Task: estimate the r²SCAN+rVV10 result for Rb2PbMgCl6 (rubidium lead magnesium chloride) (space group Fm-3m, cubic).
Answer: band centre from the valence band top (filled shells, Cl 3p) -1.74 eV